According to HSE06@PBE, matlockite-type BaFI (P4/nmm) has a computed Eg of 4.8 eV.